Calculated properties

PBEsol run on rhombohedral NaBe2Zn2P3 (R-3m), 100% unlike-species pairs, R-3m ordering finished: bulk elastic modulus = 62 GPa
r²SCAN run on trigonal KIrSe2 (P-3m1) finished: bulk elastic modulus = 65 GPa
PET-OMat-S (machine-learned potential) run on orthorhombic Co2Pd2Cu3 (Imm2) finished: bulk elastic modulus = 158 GPa
PBEsol run on trigonal Hg3Zn3SSe5 (P3m1) finished: bulk elastic modulus = 57 GPa
PBEsol run on trigonal RuCoCu2Al6 (P3m1) finished: bulk elastic modulus = 134 GPa
r²SCAN run on cubic Cd3MgO (Pm-3m) finished: bulk elastic modulus = 66 GPa
MACE-MPA-0 (machine-learned potential) run on monoclinic InLuGe2O7 (C2/m) finished: bulk elastic modulus = 125 GPa
r²SCAN run on orthorhombic Sc6Ru3Ir2 (Immm) finished: bulk elastic modulus = 134 GPa
PET-OMat-S (machine-learned potential) run on tetragonal Rh8Cu (I4/mmm) finished: bulk elastic modulus = 226 GPa
HSE06 run on tetragonal Sc4Sb2PSe (P4/mmm), in the unit cell of Sc4As2PSe finished: bulk elastic modulus = 129 GPa
PET-OMat-S (machine-learned potential) run on trigonal MgCePd2P2 (P-3m1) finished: bulk elastic modulus = 94 GPa
r²SCAN run on SrLa2TiO6 (R-3) finished: bulk elastic modulus = 110 GPa